Simulation summary

Al2SiSe (I-42d); MACE-MPA-0 (machine-learned potential); energy of formation: -0.27 eV/atom
WPt4Cu3 (I4/mmm); LDA (remark: doubtful: it includes the strain energy of another functional's geometry); energy of formation: -0.16 eV/atom
barium strontium copper silicide BaSrCu2Si2 (P-3m1); PET-OMAD-S (machine-learned potential); energy of formation: -0.30 eV/atom
Zr-In compound Zr3In4 (P4/mbm); PBEsol; energy of formation: -0.19 eV/atom
Ni-Co-Pt compound Ni6Co5Pt (Pm); PET-OMat-S (machine-learned potential); energy of formation: 0.00 eV/atom
titanium zinc telluride Ti6ZnTe2 (P-62m); HSE06 (remark: doubtful: it includes the strain energy of another functional's geometry); energy of formation: -0.42 eV/atom
aluminum niobium carbide Al2Nb2C3 (C2/m); r2SCAN; energy of formation: -0.10 eV/atom
Ru-Rh-Co compound Ru3Rh3Co (R3m); PBEsol; energy of formation: 0.07 eV/atom
magnesium mercury zinc telluride MgHg2Zn2Te5 (Imm2); r2SCAN; energy of formation: -0.50 eV/atom
Ca2Ga6SiGe (Amm2); r2SCAN; energy of formation: -0.32 eV/atom
Hf5TiRh4 (P4/mmm); PET-OMat-S (machine-learned potential); energy of formation: -0.69 eV/atom
Sc2Sb2S3Te3 (Pm); PET-OMAD-S+D3(BJ) (machine-learned potential); energy of formation: -0.89 eV/atom